Computed values

| Compound | Symmetry | System | Method | Metalens zone efficiency at 1266 nm [%] |
|---|---|---|---|---|
| TiMo(PO4)3 | Cc | gap: HSE06, wavelength: 1266, pitch: 570, height: 632 | Meep, on r²SCAN with the gap of HSE06 | 22.2 |